| Compound | Space group | Theory | E_form [eV/atom] |
|---|---|---|---|
| In4Ga2N3As3 | P3m1 | MACE-MPA-0 (machine-learned potential) | 0.05 |